Calculated properties

compound, symmetry, system, method, remark, result
adsorbed SiH3Cl on Si-terminated TaSi2(10-12) carrying 6.5 pre-adsorbed I per nm², -, simulation cell of 1.53 nm² in the surface plane, rev-vdW-DF2, this method missed its lab check on clean surfaces; the surface itself rearranges; an adsorbed state may be short-lived, adsorption energy E_ads (negative = bound) -0.26 eV
amorphous SiO2 with 4.1 F per nm², -, "etch step (*O)2SiF2 + CF3(g) → (*O)SiF2• + *OCF3 (CF3• breaking the Si-O back bond, from the O side; once the site has reacted with 1 HF), at a site where one Si atom starts bonded to F at 1.56, F at 1.57, O at 1.60, O at 1.60 Å, 1.45 nm² cell", transition-state theory on RPBE//r2SCAN+rVV10, "r2SCAN+rVV10 missed its lab check on barriers; a structure isn't fully relaxed; one patch of a glass that a learned potential made; one site of one small amorphous model; semilocal DFT tends to lower or remove radicals' barriers; the surface is metastable, as it has a lower form", "common logarithm of the reaction frequency per free site in s⁻¹ at 25 °C, gas supplied at 1 Torr -65.4; common logarithm of the reaction frequency per free site in s⁻¹ at 250 °C, gas supplied at 1 Torr -36.6; common logarithm of the reaction frequency per free site in s⁻¹ at 600 °C, gas supplied at 1 Torr -21.1"
"amorphous mixed oxide of indium, gallium and zinc in the atomic proportions 1:4:1", -, "Ga atom (bonded to 4 O; 3.21 Å from the defect) at interstitial H (charge -1; as a hydroxyl; nearest metals Zn at 2.4 Å, Ga at 2.5 Å, In at 2.6 Å, Zn at 2.7 Å and Zn at 2.7 Å)", r2SCAN, "not checked against measurements; a learned potential made the glass; it may ionize in a larger cell; metals trap two of the electrons, and in HSE06 such forms are almost never as stable as charge +1; without the cell's charged background, about 0.2 eV higher per unit of positive charge; with the core hole its sign may differ", initial-state Ga 1s core-level binding energy shift relative to the Ga average in the defect-free film -0.24 eV; defect-induced initial-state shift in the Ga 1s binding energy of the same atom -0.14 eV
monoclinic ZrO2, P21/c, "Ge on Zr's site next to interstitial O, charge +1, spin 1/2, about C1 symmetry, nucleus: O with 4 Zr at 2.14 to 2.28 Å, 2.79 Å from the atom with the most spin", HSE06, -, ¹⁷O isotropic hyperfine coupling constant -4.37 MHz; anisotropic ¹⁷O hyperfine coupling constant b (A∥ = a + 2b) -2.86 MHz; oxygen-17 quadrupole coupling constant (QCC) -0.75 MHz; η 0.60; ∫(ρ↑ − ρ↓) dV over the atom's Voronoi cell 0.015 electrons; s-orbital spin population in the atom's PAW sphere 0.001 electrons
otherwise H-covered Si(110), -, "band of the bend of SiH bonded to three Si (8 modes per cell) beside the reacting site before the step BCl3(g) → BCl2* + Cl* (at two bonded surface atoms (bare Si and bare Si)), 1.3 nm² cell", PBEsol, -, intensity-weighted mean harmonic frequency 593 cm⁻¹
reduced-density amorphous InGaZnO4 (ρ = 4.75 g cm⁻³), -, "O atom (bonded to 2 In, 1 Ga and 1 Zn; 3.37 Å from the defect) at an O vacancy with one H 4.3 Å away (charge +1; as H on metal; the missing O was bonded to 2 In and 1 Ga; the metals nearest to the vacant site are Ga at 1.9 Å, In at 2.4 Å, In at 2.9 Å, Zn at 3.3 Å and Zn at 4.0 Å)", r2SCAN, "such values missed their lab check; a learned potential made the glass; the sign means little, as η is near 1", ¹⁷O quadrupole coupling constant (C_Q) 0.79 MHz; quadrupole asymmetry parameter η 0.90
Na on Ti's site in amorphous Ti42C17N41, -, mean over sites, r2SCAN, not checked against measurements; a learned potential made the glass; only 1 site gave a value; sites were chosen for an easy hop of the host's atom, binding energy of the solute–V_Ti pair at neighbouring sites (positive = bound) -0.23 eV
6-atom Mn nanocluster on Ru(0001) with O occupying 25% of the hcp hollows in a (2×2) superstructure, -, -, r2SCAN+rVV10, "the slab's magnetism may be an artefact; this method missed its lab check; reactions weren't searched for, so a lower one may exist", ΔE (surface-bond-breaking vs lowest-energy intact configuration) -5.49 eV
am-Ga2O3, -, "O atom (bonded to 3 Ga; 2.84 Å from the defect) at interstitial H (charge -1; as a hydroxyl; nearest metals Ga at 2.4 Å, Ga at 2.5 Å, Ga at 2.7 Å, Ga at 2.9 Å and Ga at 3.2 Å)", r2SCAN, such values missed their lab check; a learned potential made the glass; metals trap two of the electrons; includes a lasting rearrangement of the glass, ¹⁷O quadrupole coupling constant (C_Q) 6.64 MHz; quadrupole asymmetry parameter η 0.34
thermal ALD of NiSi on the nickel/silicon-terminated (111) face of NiSi with (TMEDA)NiCl2 in the first half-cycle and SiH2I2 in the second, -, "doses: 10 Pa for 2 s then 100 Pa for 10 s, with 5 s purges, tmeda: tetramethylethylenediamine", a mean-field microkinetic model on optB88-vdW//rev-vdW-DF2 (worse than guessing on published processes), "this model missed its lab check; growth from the precursor alone may be false; the model has no sink for the precursor's carbon, so any that stays limits growth; some by-products' volatility is assumed; a dose's limit may be the assumed depth at some temperatures; near this end, the deposit may be partly another silicide or the metal", lower limit of the ALD temperature window (scanned from 50 to 400 °C) 350 °C
"amorphous SiO2 (OH/Si = 1/6, modeled as Si36O75H6)", -, "reaction Si-OH + H2S → Si-SH + H2O of one molecule with one Si-OH bond, for cleavage of one typical Si–O bond of length 1.61 Å, Si center bound to 4 O, departing O bound to 1 H and 1 Si, Si–O–H angle 117°", transition-state theory on r2SCAN+rVV10, not checked against measurements; the glass is a bond-switching model; may be several orders of magnitude too high; the highest of 2 saddles; a higher saddle may lie on the way; no tunnelling or back reaction, "log10 of the reaction rate constant k in s⁻¹ at 25 °C, starting from the molecular precursor state beside the bond -19.7; lg r at 25 °C (reaction frequency r per bond in s⁻¹, gas uptake equilibrated at 1 bar) -24.2"
"amorphous mixed oxide of indium, gallium and zinc in the atomic proportions 3:2:1", -, "O atom (bonded to 2 In and 1 Ga at 1.90 to 2.15 Å), defect-free, melt-quenched sample 3", r2SCAN with semicore states, such values missed their lab check; a learned potential made the glass, ¹⁷O quadrupole coupling constant (C_Q) 3.66 MHz
gas-phase ligand-exchange reaction WO2Cl2 + Ga(CH3)3 → WO2(CH3)Cl + Ga(CH3)2Cl, -, -, ωB97X-D3(BJ), -, molar reaction entropy ΔrS at T = 298 K and p = 1 bar 7.9 J/(mol K); ΔZPVE from reactants to products 1.6 kJ/mol
"Zn-Sn co-doped h-BN-like GaN (25% Zn, 25% Sn of cation sites), constrained to be planar", -, "σ = 0, single SQS configuration, Ga24Zn12Sn12N48", LDA, not checked against measurements, energy relative to the wurtzite phase 349.0 meV per formula unit
amorphous GaZnO_x (Ga/Zn = 1/2), -, "O atom (of a hydroxyl; neighbours Zn at 1.87 Å (which has 4 O), Zn at 1.93 Å (4 O); H at 0.972 Å; 0.97 Å from the defect) at interstitial H (charge +1; as a hydroxyl; nearest metals Zn at 2.4 Å, Zn at 2.5 Å, Ga at 2.6 Å, Zn at 2.7 Å and Ga at 3.4 Å), broadening of 1 eV, energy axis shifted so the ZnO peak matches experiment", r2SCAN with half a core hole, not checked against measurements; a learned potential made the glass; includes a lasting rearrangement of the glass, peak photoabsorption cross section in the single-peaked O K-edge spectrum 1.59 Mb
transition state of the gas-phase ligand exchange Sc(MeCp)3 + AlCl3 → Sc(MeCp)2Cl + Al(MeCp)Cl2, -, "singlet pathway, elementary step 1 of 2", ωB97X-D3(BJ), -, absolute frequency of the imaginary mode 47 cm⁻¹; overall charge on the first reactant's atoms by Hirshfeld (stockholder) partitioning 0.40 e
amorphous InGaO_x (In/Ga = 1/2), -, "O atom (bonded to 3 Ga at 1.84 to 1.89 Å), defect-free, melt-quenched sample 3", LAK on r2SCAN geometries, such values missed their lab check; a learned potential made the glass, ¹⁷O quadrupole coupling constant (C_Q) 6.05 MHz
Cl-terminated Ge(001)-(2×1) except at the reaction site, -, "reaction CH3* + H* → CH4(g) (recombinative desorption) at the two atoms of one dimer (Ge-CH3 and Sn-H), 2.56 nm² slab cell", HSE06-D3(BJ)//r2SCAN+rVV10 with a ωB97M-V cluster correction, not checked against measurements; the surface rearranged as it relaxed, "reaction energy to the separated products 0.83 eV; reaction energy, final state = products on the surface before desorption 0.52 eV; desorption energy of the gas-phase product 0.31 eV"
"amorphous Si2N2O with 1.7 NH2, 3.4 OH and 3.4 NH per nm²", -, "etch step (*NH)(*O)SiF2 + HF(g) + HF(g) → (*NH)SiF3 + *OH + HF(g) (HF breaking the Si-O back bond, with a second HF as the proton's relay; once the site has reacted with 1 HF), at the Si that starts bonded to F at 1.58, F at 1.60, O at 1.62 and N at 1.68 Å, whose 1.62 Å bond breaks, 1.18 nm² cell", r2SCAN+rVV10, "this method missed its lab check on barriers; a higher saddle may lie on the way; its edge-sharing tetrahedra may be unusually reactive; one patch of a glass that a learned potential made; one site of one small amorphous model; the saddle covers only a later part of the step; the saddle covers only part of the step; the surface is metastable, as it has a lower form", "Ea,rev (from adsorbed products) 1.35 eV"
reaction Ir(EtCp)(chd)* → Ir(cyclo[CH2CHCHCHCHCH])(EtCp)* + H* on Ir(211) precovered with 1.6 (EtCp) per nm², -, "1.82 nm² cell, chd: 1,3-cyclohexadiene", r2SCAN+rVV10//rev-vdW-DF2, "the same calculation in rev-vdW-DF2 missed its lab check on clean surfaces' barriers; an adsorbate's ring lies on the surface, and has nearly left its metal", "ETS − EIS, with the adsorbed reactant as initial state 0.35 eV"
"SiGe:V (F-43m, N_V = 7.3×10²⁰ cm⁻³, 3.12% of Si sites)", -, "ordered alloy phase, periodic dopants in the neutral charge state, undoped r2SCAN lattice vectors, spin-orbit effects omitted", LAK on r2SCAN geometries, not checked against measurements, magnetic moment per dopant atom 2.66 μ_B; V magnetic moment 2.17 μ_B; magnetic moment on the ligands of V -0.12 μ_B
"Pca2₁ HfO2 with 6.25% Ba on cation sites, compensated by vacancies on 3.12% of O sites", -, "(111) film, +2% epitaxial strain, one Hf30Ba2O62 SQS supercell", r2SCAN+rVV10, -, "volume per cation 34.30 Å^3; average polar anion displacement relative to the fluorite structure 0.216 Å; in-plane film stress, averaged over the two in-plane directions (tensile > 0) 3.1 GPa"
reaction Cu(hfac)(cod)* → Cu(cod)* + hfac* on Al/Cu-terminated θ-CuAl2(101), -, "cod: 1,5-cyclooctadiene, hfac: hexafluoroacetylacetonate", rev-vdW-DF2, it probably has a faster way to split, "Cu–O distance in the transition state, breaking bond 2.67 Å; modulus of the imaginary harmonic frequency of the transition structure on a rigid slab 40 cm⁻¹; net atomic Bader charges summed over the adsorbate in the transition state -1.59 e; change in forward activation energy on including zero-point energy -0.02 eV"
interstitial-type H defect near the boundary of non-crystalline HfO2 on non-crystalline SiO2, -, "0.1 Å from interface 1 in a-HfO2, bonded to 1 O for q = +1 and to 1 Si for q = -1", TASK, one site in one model; shallow levels aren't counted; includes a wider rearrangement of the stack, stable charge state at the a-HfO2 VBM 1 e; q at EF = E_CBM of amorphous HfO2 -1 e